DFT results

Task: estimate the r²SCAN result for KCuRe₂O₈ (space group No. 147).
Answer: zz component of the K electric-field-gradient tensor in its principal axis system -2.13 ×10²¹ V/m², quadrupole asymmetry parameter for potassium 0.00, K quadrupolar coupling magnitude 3.10 MHz, highest-frequency K NQR line 1.55 MHz, zz component of the Cu electric-field-gradient tensor in its principal axis system -0.44 ×10²¹ V/m² and quadrupole asymmetry parameter for copper 0.00

Q: What does r²SCAN+rVV10 give for KAu3SeS (space group P3m1)?
A: The V/N is 26.1 Å^3/atom.